crystal & symmetry & experiment & functional & result \\
\hline
rhombohedral SiS$_{2}$ (silicon(IV) sulfide) & R3 & SiS2 (Ibam): density 2.02 g/cm³ (298 K), cohesive energy 4.21 eV per atom (heats of formation) & DFT-r2SCAN & theoretical density 2.07 g/cc; decomposition energy ΔE$_{d}$ (compound minus competing phases) 37 meV/atom; crystal binding energy relative to isolated atoms 4.25 eV per atom \\
LiAsSe2 & Cc & - & r2SCAN+rVV10 & theoretical density 4.54 g/cc; decomposition energy ΔE$_{d}$ (compound minus competing phases) -22 meV/atom; crystal binding energy relative to isolated atoms 3.16 eV per atom \\
orthorhombic CaHSeI & Pnma & - & r2SCAN+rVV10 & theoretical density 3.61 g/cc; decomposition energy ΔE$_{d}$ (compound minus competing phases) 4 meV/atom; crystal binding energy relative to isolated atoms 3.45 eV per atom \\
TlGa2AsSe6 & P1 & - & r2SCAN+rVV10 & theoretical density 5.56 g/cc; decomposition energy ΔE$_{d}$ (compound minus competing phases) 37 meV/atom; crystal binding energy relative to isolated atoms 3.21 eV per atom \\
Ba3Cu2Te & P3m1 & - & DFT-r2SCAN & theoretical density 4.72 g/cc; decomposition energy ΔE$_{d}$ (compound minus competing phases) 88 meV/atom; crystal binding energy relative to isolated atoms 3.34 eV per atom; density of states at the Fermi level 0.50 per eV per atom \\
monoclinic Na$_{5}$Hf$_{2}$F$_{13}$ & C2/m & - & DFT-r2SCAN & theoretical density 4.55 g/cc; decomposition energy ΔE$_{d}$ (compound minus competing phases) -14 meV/atom; crystal binding energy relative to isolated atoms 5.08 eV per atom \\
trigonal Ca$_{2}$MgIn$_{3}$ & P3m1 & - & DFT-PBEsol & theoretical density 4.71 g/cc; density of states at the Fermi level 0.56 per eV per atom \\
monoclinic LiInI & C2/m & - & r2SCAN+rVV10 & theoretical density 4.82 g/cc; decomposition energy ΔE$_{d}$ (compound minus competing phases) 92 meV/atom; crystal binding energy relative to isolated atoms 2.73 eV per atom; density of states at the Fermi level 0.18 per eV per atom \\
cubic YbGa & Pm$\bar{3}$m & - & DFT-PBE & theoretical density 8.66 g/cc; decomposition energy ΔE$_{d}$ (compound minus competing phases) -44 meV/atom; crystal binding energy relative to isolated atoms 2.68 eV per atom; density of states at the Fermi level 0.88 per eV per atom \\
hexagonal Li$_{4}$IrH$_{3}$ & P$\bar{6}$m2 & - & DFT-r2SCAN & theoretical density 5.16 g/cc; density of states at the Fermi level 0.164 per eV per atom \\
NaAlPo2 & I4/mcm & - & r2SCAN+rVV10 & theoretical density 6.28 g/cc; decomposition energy ΔE$_{d}$ (compound minus competing phases) -32 meV/atom; crystal binding energy relative to isolated atoms 3.02 eV per atom \\
monoclinic Li$_{3}$MoO$_{4}$ & Pc & - & r2SCAN+U & theoretical density 4.08 g/cc; decomposition energy ΔE$_{d}$ (compound minus competing phases) 19 meV/atom \\